Simulation summary

diffusion of germanium atoms through the body-centred cubic molybdenum lattice; r²SCAN (remark: this method missed its lab check); migration energy of the Ge–vacancy pair on Mo sites 1.52 eV